| crystal | case | theory | remark | length of the newly formed C-Zr bond in the product [Å] |
|---|---|---|---|---|
| (100) surface of β-ZrF₄ | ligand transfer F* + AlCl(CH3)2 → CH3* + AlFCl(CH3), which hands CH3 to a top Zr atom (originally bonded to 6 F; already with 1 CH3 in place of as many F), 1.54 nm^2 surface supercell | r²SCAN+rVV10 | the product has a lower form | 2.19 |